Calculated properties

ωB97X-D3(BJ) run on reactant complex of the gas-phase reaction Al(CH3CH(CH3)O)(CH3)2 + Si(O)(OSiH3)2 → Al(OSi(OSiH3)2(OCH(CH3)2))(CH3)2, singlet; second reactant: a molecular model of a silanone, which is an Si=O; surface modeled: silica finished: scissile Al–O bond distance = 1.88 Å, aluminum-oxygen bond order from Mayer analysis for the bond that the reaction breaks = 0.56, Al-O internuclear distance for the bond formed in going from reactants to products = 3.87 Å, Al-O Mayer bond order (bond formed by the reaction) = 0.00, Si-O internuclear distance for the bond formed in going from reactants to products = 1.72 Å, Si-O Mayer bond order (bond formed by the reaction) = 0.79
ωB97X-D3(BJ) run on the transition state of the gas-phase reaction MoOCl4 + SiH(OSiH3)3 → MoH(O)Cl3 + SiCl(OSiH3)3, singlet path; second reactant: a molecular model of a hydride; surface modeled: silica finished: breaking Mo–Cl bond length = 2.58 Å, MBO(Mo–Cl) for the breaking bond = 0.56, breaking Si–H bond length = 1.64 Å, MBO(Si–H) for the breaking bond = 0.37, distance between the Mo and H atoms of the bond being made = 1.77 Å, Mayer bond order of the incipient Mo···H bond = 0.49
PBEsol on HSE06 geometries run on monoclinic HfO2 (P21/c), La on Hf's site, charge 0, spin 1/2, about C1 symmetry, nucleus: O with 1 O at 2.10 Å and 4 Hf at 2.19 to 2.46 Å, 2.1 Å from the atom with the most spin finished: isotropic hyperfine interaction with the oxygen-17 nucleus = -52.7 MHz, anisotropic part b of the ¹⁷O hyperfine interaction (A∥ = a_iso + 2b) = -61.4 MHz, e²qQ/h for ¹⁷O = -5.63 MHz, integrated spin magnetization in the atom's Voronoi volume = 0.390 electrons
r2SCAN+rVV10 run on (011) surface of non-polar orthorhombic (Pbcn) Hf0.5Zr0.5O2, with water at a chemical potential of -1.0 eV from a free molecule's energy at 0 K, lowest termination found (remark: not checked against measurements) finished: surface energy = 1.94 J/m², water coverage = 0 H2O per nm²
RPBE-D3//r2SCAN+rVV10 run on AlMe3 adsorbed on α-cristobalite SiO2(101) with 4.9 Cl per nm², coverage 0.61 × 10¹⁴ cm⁻², molecular state (remark: not checked against measurements; counts from the monomer, though the vapour can be largely dimers; at best metastable, as a reacted form is lower in r2SCAN+rVV10) finished: adsorption energy, negative when adsorption is favourable = -0.31 eV
rev-vdW-DF2 run on Ru(10-15) with adsorbed O2 (remark: this method missed its lab check; some starts fell apart, so it may be short-lived) finished: surface binding energy of the adsorbate, E_b (negative if bound) = -2.83 eV, energy of formation from H2O(g) and H2(g) = 2.02 eV
rev-vdW-DF2 run on adsorption layer of CH3 on the (10-11) facet of epsilon-phase TaN with nitrogen termination, slab cell with a surface area of 1.12 nm² (remark: not checked against measurements; a forced packing, past saturation) finished: ΔE_ads per adsorbate (mean, 11.6 nm^-2, negative = exothermic) = -1.85 eV, ΔE_ads per adsorbate (mean, 12.5 nm^-2, negative = exothermic) = -1.62 eV, ΔE_ads per adsorbate (mean, 13.4 nm^-2, negative = exothermic) = -1.36 eV
DFT (r2SCAN) run on low-density amorphous InGaZnO4 (4.75 g/cm³), Ga atom (bonded to 4 O; 3.72 Å from the defect) at interstitial H (charge +1; as a hydroxyl; nearest metals Ga at 2.4 Å, In at 2.7 Å, Ga at 3.3 Å, Zn at 3.5 Å and Ga at 3.7 Å) (remark: not checked against measurements; a learned potential made the glass; without the cell's charged background, about 0.2 eV higher per unit of positive charge; with the core hole its sign may differ) finished: initial-state ΔBE(Ga 1s) vs. the Ga mean in the defect-free film = -0.68 eV, change in the atom's initial-state Ga 1s binding energy on introducing the defect = 0.01 eV